First-principles data

CaAl2O(BO3)2 (space group R-3c), holes / HSE06 + spin-orbit coupling (remark: The holes are so heavy that they may hop rather than move in bands, which the calculation assumes) / Seebeck coefficient S at T = 600 K and doping concentration 1e+18 cm⁻³: 845 μV/K / Seebeck coefficient S at T = 600 K and doping concentration 1e+19 cm⁻³: 646 μV/K / Seebeck coefficient S at T = 600 K and doping concentration 1e+20 cm⁻³: 448 μV/K / Seebeck coefficient S at T = 600 K and doping concentration 1e+21 cm⁻³: 249 μV/K
La2NTeF (space group I-4m2), at T = 300 K / r2SCAN / 50% quantile of the κL-weighted phonon frequency distribution for a 100 nm grain size: 67 cm-1 / 90% quantile of the κL-weighted phonon frequency distribution for a 100 nm grain size: 323 cm-1
ThOTe (space group P4/nmm) / r²SCAN+rVV10 / maximum phonon frequency: 532 cm-1 / highest LO phonon frequency at Γ: 531 cm-1 / arithmetic mean of the phonon frequencies: 190 cm-1 / ΘD from the first moment of the phonon DOS: 365 K / largest phonon band gap: 75 cm-1 / vibrational zero-point energy: 35.4 meV per atom
GaSiO3 (space group P-31m), at 300 K / r2SCAN / median free path ℓ of the phonons that carry heat: 290 nm / median group velocity of heat-carrying phonons: 4.5 km/s / median lifetime of heat-carrying phonons: 51 ps
wurtzite ZnO (space group P6_3mc) / r2SCAN / a-axis thermal pressure coefficient at 300 K: 1.7 MPa/K / ∂Pb/∂T at constant strain at 300 K: 1.7 MPa/K / c-axis thermal pressure coefficient at 300 K: 1.6 MPa/K
Na2UF6 (space group P-3) / r²SCAN+U and HSE06 / highest polar LO phonon frequency: 513 cm-1
Zn2SiO4-III / r2SCAN / static relative permittivity: 6.5 [expt.: Zn2SiO4 (willemite, R-3): static permittivity = 6.6 (ceramic, millimetre-wave frequency)]
pekovite (SrSi2B2O8), at T = 300 K / r2SCAN / a-axis lattice thermal conductivity: 5.3 W m-1 K-1 / κL,b: 5.8 W m-1 K-1 / lattice thermal conductivity κl in the c direction: 5.1 W m-1 K-1